We ran r²SCAN+rVV10 on C30H30HgN4 (space group P-1) and found that its average electron effective mass is 1.70 m0. When Sr6CdHf(BO3)6 (space group R-3) is calculated with DFT (r2SCAN), the average electron effective mass is 0.66 m0. We ran DFT (r2SCAN) on RbNpNbO6 (space group Imma) and found that its average electron effective mass is 2.10 m0. When K6CaCl8 (space group Fm-3m) is calculated with r²SCAN+rVV10, the average electron effective mass is 0.48 m0. We ran r²SCAN+rVV10 on SbP5 (space group Cm) and found that its average electron effective mass is 0.40 m0. When La6FeGe2S14 (space group P3) is calculated with DFT (r2SCAN), the average electron effective mass is 6.90 m0. We ran DFT (r2SCAN) on Ca3Hf3WN8 (space group R-3m) and found that its average electron effective mass is 0.39 m0. When Hg3PuO2F6 (space group Cmmm) is calculated with r²SCAN+rVV10, the average electron effective mass is 11.00 m0. We ran r²SCAN+rVV10 on C36H34N2NiO6 (space group P-1) and found that its average electron effective mass is 2.80 m0. When CuTc2O8 (space group P-1) is calculated with r²SCAN+rVV10, the average electron effective mass is 11.00 m0. We ran r²SCAN+rVV10 on CH3Cl3Sn (space group Pnma) and found that its average electron effective mass is 0.78 m0. We ran DFT (r2SCAN) on Mg4P2O (space group I4/mmm) and found that its average electron effective mass is 0.34 m0. We ran r²SCAN+rVV10 on C3H7N3O3S (space group P21/c) and found that its average electron effective mass is 10.00 m0. We ran DFT (r2SCAN) on BaPt2S3 (space group P41212) and found that its average electron effective mass is 0.99 m0. We ran r²SCAN+rVV10 on BeSnCl4 (space group Pmn21) and found that its average electron effective mass is 0.96 m0. When orthorhombic SmAlO3 is calculated with DFT (r2SCAN), the average electron effective mass is 0.83 m0. When NaLi2UCl6 (space group R3) is calculated with r²SCAN+U, the average electron effective mass is 50.00 m0. We ran DFT (r2SCAN) on FrCaAlF6 (space group Imma) and found that its average electron effective mass is 0.48 m0. When Sr4SnN4 (space group P-1) is calculated with DFT (r2SCAN), the average electron effective mass is 0.28 m0. We ran r²SCAN+U+rVV10 on C8H18N2O12Se2V2 (space group P-1) and found that its average electron effective mass is 31.00 m0. When LaAgNb2O7 (space group I-4m2) is calculated with DFT (r2SCAN), the average electron effective mass is 0.57 m0. When PtSnS (space group P213) is calculated with DFT (r2SCAN), the average electron effective mass is 1.60 m0. When Pb2O3 (space group Pmn21) is calculated with DFT (r2SCAN), the average electron effective mass is 0.27 m0. We ran DFT (r2SCAN) on Na2RhO2F (space group P-3m1) and found that its average electron effective mass is 1.60 m0.